Calculated properties

DD-r2SCAN run on hexagonal La2O3 [P-3m1], Ge on La's site next to interstitial O, in its lowest form at each charge (remark: the pair may not be bound; not checked against measurements) finished: (1-/1+) charge transition level above the VBM = 2.09 eV, pressure coefficient of the (+1/-1) transition level relative to the valence band maximum = 24 meV/GPa, d[E_C − ε(+1/-1)]/dP = -21 meV/GPa
HSE06 run on GaAl7N8 [Cm], interstitial Pt, an ordered alloy (remark: a lower state may be missing; spin-orbit coupling matters here, and is left out; less sure for a partly filled d or f shell; a charge may not be stable; the host's gap may be too narrow; this method missed its lab check) finished: (2+/3+) charge transition level above the VBM = 0.98 eV, (2+/3+) charge transition level below the CBM = 4.25 eV, (1+/2+) charge transition level above the VBM = 1.03 eV, (1+/2+) charge transition level below the CBM = 4.20 eV, (2-/1-) charge transition level above the VBM = 4.64 eV, (2-/1-) charge transition level below the CBM = 0.59 eV
HSE06 run on Mg3CdTe4 [P-43m], interstitial C, an ordered alloy (remark: a lower state may be missing; spin-orbit coupling matters here, and is left out; the host's gap may be too narrow; this method missed its lab check) finished: (0/1+) charge transition level above the VBM = 0.93 eV, (0/1+) charge transition level below the CBM = 1.82 eV, (1-/0) charge transition level above the VBM = 1.97 eV, (1-/0) charge transition level below the CBM = 0.78 eV, (2-/1-) charge transition level above the VBM = 2.44 eV, (2-/1-) charge transition level below the CBM = 0.31 eV
HSE06 run on cuprite (Cu2O), titanium on the copper site (Ti_Cu) (remark: spin-orbit coupling matters here, and is left out; less sure for a partly filled d or f shell; this method missed its lab check) finished: (0/1+) charge transition level above the VBM = 1.66 eV, (0/1+) charge transition level below the CBM = 0.37 eV
r²SCAN run on zinc blende GaAs [F-43m, no. 216], copper-lithium pair (Cu_Ga–Li_i), energetically preferred configuration in each charge state finished: (1-/0) charge transition level above the VBM = 0.11 eV, pressure coefficient of the (0/-1) transition level relative to the valence band maximum = -1 meV/GPa, d[E_C − ε(0/-1)]/dP = 111 meV/GPa
HSE06 run on Ga3AlP4 [P-43m], Mn on Al's site, an ordered alloy (remark: less sure for a partly filled d or f shell; a charge may not be stable; this method missed its lab check) finished: (0/1+) charge transition level above the VBM = 0.06 eV, (0/1+) charge transition level below the CBM = 2.23 eV
HSE06 run on wurtzite BeO [P63mc], Li on Be's site next to a vacancy of O, in its lowest form at each charge (remark: not checked against measurements) finished: (1-/0) charge transition level above the VBM = 4.95 eV, pressure coefficient of the (0/-1) transition level relative to the valence band maximum = -12 meV/GPa, d[E_C − ε(0/-1)]/dP = 62 meV/GPa
DD-r2SCAN run on alpha-quartz SiO2, carbon-fluorine pair (C_Si–F_O), M_tot = 0 μ_B at q = +1, M_tot = 1 μ_B at q = 0, metastable state at q = 0 finished: (0/1+) charge transition level above the VBM = 6.71 eV, (0/1+) charge transition level below the CBM = 3.87 eV
HSE06 run on single Pd adatom on a freestanding 1T-SnSe2 monolayer (remark: the adatom has sunk in, nearly as a split interstitial; such values missed their lab check) finished: (0/1+) charge transition level above the VBM = 0.45 eV, (0/1+) charge transition level below the CBM = 1.07 eV, ε(+1/0) − E_vac = -6.12 eV
DD-r2SCAN run on zinc-blende GaP [F-43m], N on P's site next to Si on Ga's site, in its lowest form at each charge (remark: the pair may not be bound; not checked against measurements) finished: (0/1+) charge transition level above the VBM = 1.76 eV, pressure coefficient of the (+1/0) transition level relative to the valence band maximum = 8 meV/GPa, d[E_C − ε(+1/0)]/dP = -26 meV/GPa
HSE06 run on monoclinic HfO2 [P21/c], Sc on Hf's site next to a vacancy of O, on the O site with 3 Hf neighbours at a mean 2.08 Å, net spin 1 μB at charge +2 and 0 μB at charge +1 (remark: the host itself traps this carrier about as well) finished: (1+/2+) charge transition level above the VBM = 0.25 eV, (1+/2+) charge transition level below the CBM = 5.46 eV
HSE06 run on rutile TiO2 [P4_2/mnm, no. 136], gold on the titanium site (Au_Ti), net spin moment of 1 μB for the 0 charge state and 0 μB for the -1, metastable (not ground-state) structure at 0 and -1 (remark: one charge is never the lowest (negative U); depends on the cell's size; a lower state was found) finished: (1-/0) charge transition level above the VBM = 1.44 eV, (1-/0) charge transition level below the CBM = 1.98 eV
rev-vdW-DF2 run on Fe on Zr's site in free-standing monolayer 1T-ZrSe2 (remark: a shallow level, mostly set by the cell's size; depends on the cell's size; such values missed their lab check) finished: (1-/0) charge transition level above the VBM = 0.15 eV, (1-/0) charge transition level below the CBM = 0.30 eV, ε(0/-1) − E_vac = -5.61 eV
DD-RSH-CAM run on Dy₂O₃ (dysprosium oxide) [Ia-3, #206], Cu substitutional on Dy, site 8a, first coordination shell 6 × O, average site–O distance 2.28 Å (remark: less sure for a partly filled d or f shell; the carriers may be the host's own; a charge may not be stable; the host's gap may be too wide; this method missed its lab check) finished: (1+/2+) charge transition level above the VBM = 1.37 eV, (1+/2+) charge transition level below the CBM = 5.35 eV
r2SCAN+rVV10 + spin-orbit coupling run on Cl adatom on a freestanding SnO monolayer (remark: such values missed their lab check) finished: (1-/1+) charge transition level above the VBM = 1.24 eV, (1-/1+) charge transition level below the CBM = 2.16 eV, ε(+1/-1) − E_vac = -4.62 eV
DD-RSH-CAM run on rhombohedral LaAlO3, calcium on the aluminum site (Ca_Al) (remark: r2SCAN misplaces the host's 4f levels; a charge may not be stable; the carriers may be the host's own; the host's gap may be too wide; this method missed its lab check) finished: (0/1+) charge transition level above the VBM = 1.23 eV, (0/1+) charge transition level below the CBM = 5.18 eV
HSE06 run on ordered In0.5Al0.5P [P-4m2, no. 115], boron interstitial defect (B_i) (remark: a lower state may be missing; a charge may not be stable; this method missed its lab check) finished: (0/1+) charge transition level above the VBM = 1.49 eV, (0/1+) charge transition level below the CBM = 0.78 eV, (1-/0) charge transition level above the VBM = 1.67 eV, (1-/0) charge transition level below the CBM = 0.60 eV
HISS run on wurtzite GaN [P6_3mc, no. 186], boron-vacancy pair (B_Ga–v_N), total magnetization (μB): 0 for q = +3, 1 for q = +2 (remark: one charge is never the lowest (negative U); this method missed its lab check) finished: (2+/3+) charge transition level above the VBM = 1.35 eV, (2+/3+) charge transition level below the CBM = 2.71 eV
HSE06 run on interstitial Mo inside the layer in free-standing monolayer 2H-WS2 (remark: the same atoms are lower as another defect; a charge is only barely stable; such values missed their lab check) finished: (1-/0) charge transition level above the VBM = 2.33 eV, (1-/0) charge transition level below the CBM = 0.03 eV, ε(0/-1) − E_vac = -3.79 eV
r2SCAN with HSE06 band edges run on ordered Ga0.875Al0.125As [F-43m, no. 216], iridium on the gallium site (Ir_Ga), ordered-alloy cell, site 4a, As coordination number 4, mean interatomic distance to these As atoms 2.46 Å (remark: spin-orbit coupling matters here, and is left out; less sure for a partly filled d or f shell; a charge may not be stable) finished: (1+/2+) charge transition level above the VBM = 0.15 eV, (1+/2+) charge transition level below the CBM = 1.33 eV
HSE06 run on Bi3SbTe6 [R-3m], interstitial Ta, an ordered alloy (remark: a charge may not be stable; a lower state may be missing; spin-orbit coupling matters here, and is left out; less sure for a partly filled d or f shell; this method missed its lab check) finished: (2+/3+) charge transition level above the VBM = 0.43 eV, (2+/3+) charge transition level below the CBM = 0.29 eV, (1+/2+) charge transition level above the VBM = 0.45 eV, (1+/2+) charge transition level below the CBM = 0.27 eV
DD-RSH-CAM run on α-As2Se3, silver interstitial defect (Ag_i) (remark: a lower state may be missing; less sure for a partly filled d or f shell; this method missed its lab check) finished: (1-/1+) charge transition level above the VBM = 1.84 eV, (1-/1+) charge transition level below the CBM = 0.31 eV
r2SCAN with HSE06 band edges run on B-Ta2O5 [C2/c, no. 15], cobalt interstitial defect (Co_i) (remark: a lower state may be missing; less sure for a partly filled d or f shell; an unsure finite-size correction; the carriers may be the host's own; a charge may not be stable; the host's gap is unsure) finished: (4+/5+) charge transition level above the VBM = 0.42 eV, (4+/5+) charge transition level below the CBM = 4.32 eV
rev-vdW-DF2 run on F at the S site of monolayer GeS in its puckered, phosphorene-type phase (free-standing) (remark: such values missed their lab check) finished: (0/1+) charge transition level above the VBM = 0.94 eV, (0/1+) charge transition level below the CBM = 0.71 eV, ε(+1/0) − E_vac = -4.21 eV
r²SCAN run on monoclinic ZrO2, carbon on the oxygen site (C_O), O site in a shell of 3 Zr, mean radius 2.09 Å, charge states +3 and +2 with net moments of 1 μB and 2 μB respectively (remark: it has rearranged away from the named sites; one charge is never the lowest (negative U); the spin is unsure; this method missed its lab check) finished: (2+/3+) charge transition level above the VBM = 2.26 eV, (2+/3+) charge transition level below the CBM = 1.89 eV
r2SCAN+rVV10 with HSE06 band edges run on stibnite Sb2S3 [Pnma, no. 62], lithium on the antimony site (Li_Sb), Wyckoff position 4c, coordinated by 6 S at an average distance of 2.84 Å (remark: a lower state may be missing) finished: (2-/0) charge transition level above the VBM = 0.52 eV, (2-/0) charge transition level below the CBM = 1.31 eV
r2SCAN+rVV10 with HSE06 band edges run on zinc blende CdTe [F-43m, no. 216], palladium on the cadmium site (Pd_Cd) (remark: spin-orbit coupling matters here, and is left out; less sure for a partly filled d or f shell) finished: (0/1+) charge transition level above the VBM = 0.31 eV, (0/1+) charge transition level below the CBM = 1.27 eV, (1-/0) charge transition level above the VBM = 0.88 eV, (1-/0) charge transition level below the CBM = 0.69 eV
HSE06 on r2SCAN geometries run on interstitial W in amorphous GeSe, averaged over the lowest-energy site in each cell (remark: not checked against measurements; a learned potential made the glass; inside a band) finished: (5+/6+) charge transition level above the VBM = -0.25 eV, (3+/5+) charge transition level above the VBM = -0.10 eV
DD-RSH-CAM run on zircon (ZrSiO4), phosphorus on the oxygen site (P_O) (remark: an unsure finite-size correction; this method missed its lab check) finished: (5+/7+) charge transition level above the VBM = 2.99 eV, (5+/7+) charge transition level below the CBM = 5.01 eV
r²SCAN run on ordered Hf0.5Zr0.5O2 [Pc, no. 7], vacancy-vacancy pair (v_O–v_O), on the O site with 2 Hf + 1 Zr neighbours at a mean 2.11 Å and the O site with 2 Hf + 2 Zr neighbours at a mean 2.19 Å, net spin 0 μB at charge +2 and 1 μB at charge +1 (remark: this method missed its lab check) finished: (1+/2+) charge transition level above the VBM = 3.04 eV, (1+/2+) charge transition level below the CBM = 1.43 eV
r2SCAN with HSE06 band edges run on cubic Sc2O3, selenium on the oxygen site (Se_O) (remark: a charge may not be stable; the host's gap may be too narrow; the carriers probably lie mostly on the host's atoms) finished: (2-/0) charge transition level above the VBM = 5.30 eV, (2-/0) charge transition level below the CBM = 0.39 eV
G0W0 from r2SCAN + r2SCAN relaxation energies run on zircon-type HfSiO4, nickel on the silicon site (Ni_Si) (remark: less sure for a partly filled d or f shell; a lower state may be missing; an unsure finite-size correction; the carriers may be the host's own; a charge may not be stable; the host's gap may be too narrow; a doubtful quasiparticle; not converged with the cell's size; not checked against measurements) finished: (4-/3-) charge transition level above the VBM = 7.46 eV